DFT results

We ran RPBE//r2SCAN+rVV10 on the ligand transfer F* + AlCl(CH3)2 → CH3* + AlFCl(CH3), which hands CH3 to a top Zr atom (originally bonded to 5 F and 3 O) on m-ZrO2(-111) fluorinated to 18.0 F per nm² (A = 1.33 nm² per surface cell) (remark: not checked against measurements; the starting site has a lower form; the surface is metastable, as it has a lower form) and found that its adsorption energy of the reactant in the initial state, negative when bound is -0.04 eV, its overall reaction energy, separated reactants to separated products is 0.45 eV, its E(adsorbed products) − E(separated reactants) is 0.35 eV and its desorption energy of the volatile product is 0.11 eV.
When RuO4 adsorbed on a full inhibitor layer of CF3COOH (bound by CF3COOH + OH* → C2O2F3* + H2O; 3.4 per nm²) on non-crystalline SiO2 with 4.1 surface OH groups per square nanometer (slab cell with a surface area of 1.45 nm²) is calculated with transition-state theory on HSE06-D3(BJ)//r2SCAN+rVV10 (remark: not checked against measurements; one patch of a glass that a learned potential made; the slab has a lower form; with estimated vibrations), the kB T² d ln k_des/dT for molecular desorption at 250 °C is 0.28 eV, the 150 °C rate constant for desorption as the intact molecule, as log10(k/s⁻¹) is 12.1 and the 250 °C rate constant for desorption as the intact molecule, as log10(k/s⁻¹) is 12.7.
We ran DFT-PBEsol on Rh_5 adsorbed on pristine β-Mo2N(001) (lowest-energy non-flat-lying structure) and found that its minimum Rh–Rh distance within the cluster is 2.46 Å, its d_min to surface N is 1.94 Å, its overall charge state of the cluster from Bader charge analysis is -1.72 e, its sum of the Hirshfeld spin moments of the cluster atoms is 0.0 μ_B and its adhesion energy from a single-point free-cluster reference at the supported geometry (positive if bound) is 16.18 eV.
When Si on the Hf site (SiHf) in tetragonal hafnium dioxide (under the most favourable growth conditions for the dopant, Δμ_Si = 0 eV and Δμ_Hf = -1.82 eV relative to the elemental phases) is calculated with r2SCAN with HSE06 band edges (remark: not checked against measurements), the formation energy in the +3 charge state with the Fermi level at the valence band maximum is -2.21 eV, the formation energy in the +2 charge state with the Fermi level at the valence band maximum is -0.79 eV, the formation energy in the 0 charge state with the Fermi level at the valence band maximum is 1.60 eV and the defect formation energy with EF halfway between the VBM and CBM is 1.60 eV.
When wurtzite AlN with Er on 8.33% of the cation sites (stress-free, one quasi-random Al44Er4N48 cell) is calculated with DFT-PBEsol, the static dielectric constant perpendicular to c at fixed strain is 8.83 and the ε∥(0) for E ∥ c at fixed strain is 10.78.
We ran LAK on r2SCAN geometries on a Zn atom (bonded to 4 O; 3.92 Å from the defect) at an O vacancy (charge +2; the missing O was bonded to 4 In; nearest metals In at 2.4 Å, In at 2.6 Å, In at 2.6 Å, In at 2.7 Å and Ga at 3.8 Å) in amorphous InGaZnO_x (In/Ga/Zn molar ratio 3/2/1) (remark: such values missed their lab check; a learned potential made the glass) and found that its ⁶⁷Zn NQCC (C_Q) is 17.5 MHz.
When the N self-interstitial (N_i) in hexagonal gallium(III) nitride (charge +2, C1 but nearly Cs symmetry, local vibrational mode: the 2nd highest of 3, mostly of atoms other than the defect's N, in a phonon gap) is calculated with PBEsol at r2SCAN's lattice (remark: its lab check passed, but had no case like this), the harmonic vibrational frequency is 475 cm-1.
We ran DFT-r2SCAN on an N dangling bond (backed by three Al) near the interface of Al2O3 on Al0.25Ga0.75N(0001) (1.1 Å into the Al0.25Ga0.75N from interface 2, the N face, (000-1), of Al0.25Ga0.75N against Al2O3, total charge 0, reaction: N• + H2 → N-H + H) (remark: one path at one site in one model; the start was held apart, and is no minimum; the H2 is bound to the site; the released atom ends up bonded, not free; not checked against measurements) and found that its EIS − E(DB⁰) − E(H2, gas) is 0.51 eV.